Computed values

Task: estimate the r²SCAN result for the (010) face of NiPdSi2 (Pmn21, orthorhombic) (10.7 Å thick).
Answer: surface energy 1.78 J/m²

Q: What does WC give for the (0001) face of CdSc3 (P63/mmc, hexagonal) (7.8 Å thick) (remark: doubtful: it includes the strain energy of another functional's geometry)?
A: The surface energy is 1.31 J/m².

Task: estimate the MEAM (force field) result for the (0001) surface of 4H-Ag (P63/mmc) (16.3 Å film).
Answer: surface energy 0.83 J/m²
Experimentally, Ag (Fm-3m) has a mean surface energy of 1.14 J/m².

Task: estimate the vdW-DF-C09 result for the (110) surface of zinc-blende InSb (F-43m) (6.9 Å film).
Answer: surface energy 0.56 J/m²

Q: What does r²SCAN give for the (010) face of Cd3MgO4 (Amm2, orthorhombic) (8.6 Å thick)?
A: The surface energy is 0.91 J/m².

Task: estimate the PET-OMat-S (machine-learned potential) result for the (100) face of rammelsbergite (NiAs2) (11.8 Å thick).
Answer: surface energy 1.20 J/m²

Task: estimate the GGA-PBE result for the (11-20) face of PdTeSe (P3m1, trigonal) (3.9 Å thick) (remark: doubtful: it includes the strain energy of another functional's geometry).
Answer: surface energy 0.49 J/m²

Task: estimate the PET-OMat-S (machine-learned potential) result for the (101) face of Co2SrP2 (I4/mmm, tetragonal) (7.1 Å thick).
Answer: surface energy 1.06 J/m²

Task: estimate the SevenNet-l3i5 (machine-learned potential) result for the (10-10) face of Al6C3SeS2 (P31m, trigonal) (5.2 Å thick).
Answer: surface energy 1.01 J/m²

Task: estimate the SevenNet-l3i5 (machine-learned potential) result for the (110) face of ZnMgO2 (P4/mmm, tetragonal) (6.4 Å thick).
Answer: surface energy 0.69 J/m²

Task: estimate the GGA-PBE result for the (010) face of Al4P3As (Cm, monoclinic) (5.9 Å thick) (remark: doubtful: it includes the strain energy of another functional's geometry).
Answer: surface energy 0.92 J/m²

Q: What does GGA-PBEsol give for the (10-10) surface of ZrVC2 (R-3m) (4.5 Å film)?
A: The surface energy is 3.69 J/m².

Task: estimate the GGA-PBEsol result for the (110) face of GaInP2 (Pmn21, orthorhombic) (7.1 Å thick).
Answer: surface energy 1.00 J/m²

Task: estimate the MACE-MPA-0 (machine-learned potential) result for the (110) face of SnPbS2 (Pmc21, orthorhombic) (5.9 Å thick).
Answer: surface energy 0.12 J/m²

Q: What does PBE+D4 give for the (110) face of zinc-blende AlAs (8.1 Å thick) (remark: doubtful: it includes the strain energy of another functional's geometry)?
A: The surface energy is 0.93 J/m².

Q: What does r²SCAN+SOC give for the (101) surface of RbAu4In2 (I4/mcm) (6.0 Å film) (remark: doubtful: it includes the strain energy of another functional's geometry)?
A: The surface energy is 0.60 J/m².

Q: What does r²SCAN give for the (110) face of GaZnNi2 (P4/mmm, tetragonal) (4.0 Å thick) (remark: doubtful: it includes the strain energy of another functional's geometry)?
A: The surface energy is 1.49 J/m².

Q: What does r²SCAN give for the (11-20) face of ZnMgTe2 (P3m1, trigonal) (8.8 Å thick)?
A: The surface energy is 0.29 J/m².

Task: estimate the EAM (force field) result for the (0001) face of Ni2Fe3 (R-3m, rhombohedral) (12.3 Å thick).
Answer: surface energy 1.99 J/m²

Task: estimate the MACE-MPA-0 (machine-learned potential) result for the (010) face of Si2N2O (Cmc21, orthorhombic) (8.3 Å thick).
Answer: surface energy 1.96 J/m²

Q: What does r²SCAN+SOC give for the (001) surface of W2Mo5 (C2/m) (5.2 Å film) (remark: doubtful: it includes the strain energy of another functional's geometry)?
A: The surface energy is 3.47 J/m².

Task: estimate the GGA-PBEsol result for the (010) face of MoW2Ta2 (Cm, monoclinic) (9.0 Å thick).
Answer: surface energy 3.17 J/m²

Q: What does GGA-PBEsol give for the (110) face of zinc-blende InP (F-43m, cubic) (6.2 Å thick)?
A: The surface energy is 0.74 J/m².
Experiment gives the (110) surface of InP (F-43m) a surface energy of 0.86 J/m² (single crystal, (110) face, indentation bend fracture).

Q: What does PET-OMat-S (machine-learned potential) give for the (100) face of CuCo (C2/m, monoclinic) (4.0 Å thick)?
A: The surface energy is 1.76 J/m².

Task: estimate the PET-OMat-S (machine-learned potential) result for the (11-20) surface of In2PSb (R3m) (6.7 Å film).
Answer: surface energy 0.40 J/m²

Task: estimate the r²SCAN result for the (111) face of cubic Ag2O (Pn-3m, cubic) (5.4 Å thick).
Answer: surface energy 0.67 J/m²

Task: estimate the PBE+D3(BJ) result for the (11-20) face of Si2CGe (R3m, rhombohedral) (8.5 Å thick) (remark: doubtful: it includes the strain energy of another functional's geometry).
Answer: surface energy 0.64 J/m²

Q: What does DFT-LDA give for the (11-20) face of wurtzite HgSe (10.9 Å thick) (remark: doubtful: it includes the strain energy of another functional's geometry)?
A: The surface energy is 0.26 J/m².

Q: What does DFT-LDA give for the (100) face of In2SeS (Pmn21, orthorhombic) (6.1 Å thick) (remark: doubtful: it includes the strain energy of another functional's geometry)?
A: The surface energy is 0.70 J/m².

Q: What does DFT-LDA give for the (100) face of VScSi2 (Pmn21, orthorhombic) (7.2 Å thick) (remark: doubtful: it includes the strain energy of another functional's geometry)?
A: The surface energy is 2.06 J/m².

Task: estimate the r²SCAN result for the (110) face of rock-salt CaS (Fm-3m, cubic) (10.0 Å thick) (remark: doubtful: it includes the strain energy of another functional's geometry).
Answer: surface energy 1.07 J/m²

Task: estimate the PBEsol+D3(BJ) result for the (100) face of Ga3As2Bi (I-4m2, tetragonal) (4.2 Å thick) (remark: doubtful: it includes the strain energy of another functional's geometry).
Answer: surface energy 0.70 J/m²